First-principles data

At the DFT (PBE) level, Ir2PdNiSi2Ge2 (space group Pm) (remark: doubtful: it includes the strain energy of another functional's geometry) shows an enthalpy of mixing ΔH_mix from the Pm end members Ir2PdNiSi4 and Ir2PdNiGe4 of 41.37 meV per atom.